First-principles data

| crystal | case | functional | remark | result |
|---|---|---|---|---|
| an extra Ni atom in phosphosilicate glass with one P to eight Si | charge 0, mean over cells' lowest sites | DD-PBE0 on r2SCAN geometries | not checked against measurements; the glass is a bond-switching model; this method may prefer other sites | E$_{sol}$ (ref. free Ni atom) -0.82 eV |
| InF$_{3}$(01$\bar{1}$2) slab | ligand transfer F* + BCl3 → Cl* + BFCl2, which hands Cl to a top In atom (originally bonded to 6 F), 1.17 nm² supercell | r2SCAN+rVV10 | this method missed its lab check on barriers; a lower path may exist; a more strongly bound state lies off this path; the saddle may be that of another motion | overall activation barrier including product desorption (maximum energy increase from any state to a subsequent one) 0.33 eV |
| gas-phase dissociative ionization e⁻ + Fe(CO)3(thf) → Fe(CO)2(thf)⁺ + CO + 2 e⁻ | thf: tetrahydrofuran | ωB97M-V//ωB97X-D3(BJ) | not checked against measurements; far from the other functionals | thermochemical threshold E$_{th}$(0 K) 6.74 eV |
| a-GaZnO (Ga:Zn = 1:2) | O atom (neighbours Ga at 1.83 Å (which has 4 O), Ga at 1.99 Å (5 O), Zn at 2.05 Å (4 O), Zn at 2.43 Å (5 O)), sample 6, generated by quenching, no defect introduced | LAK ΔSCF on r2SCAN geometries | not checked against measurements; a learned potential made the glass | O 1s core-level binding energy shift relative to the O average in the defect-free film -0.17 eV |
| α-quartz germanium dioxide | Y dopant on a Ge site ($\mathrm{Y_{Ge}}$), charge 0, spin 1/2, about C1 symmetry, nucleus: O with 1 Ge at 1.70 Å and 1 Y at 2.08 Å, 2.87 Å from the atom with the most spin | HSE06 hybrid DFT | a lower, rearranged state exists | Fermi contact hyperfine coupling a$_{iso}$ of ¹⁷O -10.2 MHz; anisotropic ¹⁷O hyperfine coupling constant b (A∥ = a + 2b) -8.26 MHz; quadrupolar coupling constant χ of oxygen-17 -5.80 MHz; asymmetry parameter η 0.19; local spin population from Voronoi analysis 0.047 electrons; spin-up minus spin-down s occupation in the atom's PAW sphere 0.002 electrons |
| 4H-silicon carbide | Sc-Sc pair ($\mathrm{Sc_{Si}}$–$\mathrm{Sc_{Si}}$), both defects at cubic (k) sites of the Si sublattice, net magnetic moment 1 μB when the charge is -1 and 0 μB when it is -2 | HSE06 hybrid DFT | the pair isn't bound at some charges; from an extrapolated curve; such barriers missed their lab check, and real ones can be far lower | E$_{b}$,p (classical, CC diagram, q = -2 before capture) 0.34 eV |
| magnesium in place of an tungsten atom in amorphous W$_{39}$Si$_{23}$N$_{38}$ | average over sites | RPBE on r2SCAN geometries | not checked against measurements; a learned potential made the glass; sites were chosen for an easy hop of the host's atom | dopant–vacancy pair binding energy, adjacent W vacancy, positive if attractive 0.18 eV |
| amorphous Ga-Zn oxide (Ga:Zn = 1:1) | O atom (bonded to 1 Ga and 2 Zn; 3.78 Å from the defect) at an O vacancy (charge +2; the missing O was bonded to 3 Ga; nearest metals Ga at 1.8 Å, Ga at 2.2 Å, Ga at 2.5 Å, Zn at 2.9 Å and Zn at 3.8 Å) | LAK on r2SCAN geometries | such values missed their lab check; a learned potential made the glass; includes a lasting rearrangement of the glass | ¹⁷O quadrupole coupling constant (C_Q) 5.43 MHz |
| SH-treated Ga dangling bond (N3 back-bonded) near the SiO$_{2}$/Al$_{0.25}$Ga$_{0.75}$N interface on the polar faces | 0.6 Å into Al$_{0.25}$Ga$_{0.75}$N from its metal-face (0001) plane, which forms interface 1 with SiO$_{2}$ | HISS | one site in one model; the site was built around H, so may be tight; a lower structure may be missing; the passivant also bonds to other atoms; a nearby site is lower; a lower state of another sort isn't counted; its depth differs with its charge; not checked against measurements | passivation reaction energy (negative if exothermic) exchanging atoms with orthorhombic S8 and H2 molecules (Fermi level at mid-gap of Al0.25Ga0.75N) -0.25 eV; energy of passivation by H$_{2}$S with release of 1/2 H$_{2}$ (exothermic if negative), Fermi level at mid-gap of Al$_{0.25}$Ga$_{0.75}$N 0.25 eV |
| H/Ru(0001) (1 ML, fcc hollow) | surface Ru atom (bonded to 3 H and 9 Ru, and to Al of the adsorbate; 0.1 Å above the adsorbate-free surface's top heavy atom; one of 2 alike) beside intact adsorbed AlHMe2, θ = 0.99 nm⁻² | r2SCAN ΔSCF on r2SCAN+rVV10 geometries | its lab check passed, but had no case like this; a bond of the surface opens | E$_{B}$(Ru 3d5/2) (E$_{F}$ = 0, calibrated to one experimental line) 279.79 eV; Ru 3d5/2 chemical shift referenced to the substrate's own Ru 3d5/2 line -0.20 eV; initial-state contribution to the substrate-referenced ruthenium 3d5/2 binding-energy shift -0.25 eV; final-state (screening) contribution to the Ru 3d5/2 binding energy shift from the substrate line 0.05 eV |
| wurtzite AlN with Mg on 8.33% of the cation sites and V on 4.17% of the cation sites | stress-free, one quasi-random Al42Mg4V2N48 cell, uniform polarization reversal through the layered hexagonal structure | HSE06 on r2SCAN+rVV10 geometries | - | theoretical band gap (at the transition state) 1.53 eV |
| reactant complex of the gas-phase reaction MoO2(acac)2 + cyclo[NHSiH2NHSiH2] → MoO(cyclo[NSiH2NHSiH2])(acac)2(OH) | singlet; second reactant: a molecular model of a silazane ring of two Si; surface modeled: silicon nitride; acac: acetylacetonate | ωB97M-V//ωB97X-D3(BJ) | not checked against measurements; a structure keeps a stray imaginary mode | enthalpy minus the summed enthalpies of the isolated reactants, all at 298 K -32.4 kJ/mol |